First-principles data

PET-OMat-S (machine-learned potential) run on Fe2Mn3Pt [P-3m1], -3.6% biaxial strain in the (0001) plane finished: volume per atom = 12.0 Å³ per atom
DFT (PBEsol) run on B2Al3NP4 [R3m] finished: volume per atom = 14.6 Å³ per atom